{"compound": "intermetallic Ru2RhAl3", "space_group": "P-3m1, #164", "method": "GGA-PBEsol", "remark": "doubtful: it includes the strain energy of another functional's geometry", "formation energy referenced to the Pm-3m phases of RuAl and RhAl [meV/atom]": -26.91}